First-principles data

Formula, Space group, Case, Method, κ_L along a in a single 100 nm grain [W/m-K], κ_L along b in a single 100 nm grain [W/m-K], Intragrain lattice thermal conductivity along c for a grain size of 100 nm [W/m-K]
Cr1 S6 Y3, "Pnnm, No. 58", temp. 600 K, DFT-r2SCAN, 0.89, 1.1, 2.3